Computed values

Within rev-vdW-DF2, the (11-20) surface of GeC5 (P3m1) (4.1 Å film) (remark: doubtful: it includes the strain energy of another functional's geometry) is found to have an E_surf of 1.58 J/m².
A tellurium atom occupying an antimony lattice site in In₂PSb (#160) (on 1 of 7 sublattice sites) was studied in PBEsol, where its a-axis lattice constant equals 4.405 Å, its lattice parameter c equals 21.53 Å, its average bond length at the dopant site (4 nearest neighbors) equals 2.883 Å and its relative variation of the volume per atom equals 1.004 %.